First-principles data

Task: estimate the r²SCAN+rVV10 result for one Ni atom on suspended single-layer 1H-WS2 with one O substituting for S on the upper side (remark: not checked against measurements).
Answer: activation energy for passing through the sheet from above, starting from the landing site 3.99 eV and bottom-to-top penetration barrier (Eb) from the as-landed adsorbed state 4.52 eV

Q: What does RPBE on r²SCAN+rVV10 geometries give for a single Y adatom on freestanding 1H-MoS2 monolayer with a vertical O_S + O_S substitutional pair (remark: not checked against measurements)?
A: The through-sheet diffusion barrier from where the atom lands is 4.42 eV.

Task: estimate the HSE06+rVV10 on r²SCAN+rVV10 geometries result for one Cr atom on free-standing pristine monolayer 1T-PtS2 (remark: not checked against measurements; a trap on the path costs more to leave; assumes that the spin changes freely).
Answer: through-sheet diffusion barrier from where the atom lands 2.09 eV

Task: estimate the HSE06+rVV10 on r²SCAN+rVV10 geometries result for one K atom on free-standing monolayer 1H-WSe2 with two neighbouring Se vacancies in the upper face (remark: not checked against measurements).
Answer: activation energy for passing through the sheet from above, starting from the landing site 7.93 eV and bottom-to-top penetration barrier (Eb) from the as-landed adsorbed state 7.43 eV

Q: What does rev-vdW-DF2 on r²SCAN+rVV10 geometries give for one Ni atom on free-standing monolayer 1H-WSe2 with two neighbouring Se vacancies in the upper face (remark: not checked against measurements)?
A: The activation energy for passing through the sheet from above, starting from the landing site is 3.03 eV and the bottom-to-top penetration barrier (Eb) from the as-landed adsorbed state is 1.32 eV.

Q: What does rev-vdW-DF2 give for one Co atom on free-standing pristine monolayer 1H-NbS2 (remark: not checked against measurements; assumes that the spin changes freely)?
A: The through-sheet diffusion barrier from where the atom lands is 1.93 eV.

Task: estimate the r²SCAN+rVV10 result for Ga single atom + V_S(top) in free-standing 1H-MoS2 monolayer (remark: not checked against measurements).
Answer: activation energy for passing through the sheet from above, starting from the landing site 4.92 eV and bottom-to-top penetration barrier (Eb) from the as-landed adsorbed state 4.59 eV

Q: What does rev-vdW-DF2 give for one Na atom on a free-standing 1H-TaS2 sheet with an isolated Ta vacancy (remark: not checked against measurements)?
A: The through-sheet diffusion barrier from where the atom lands is 0.78 eV.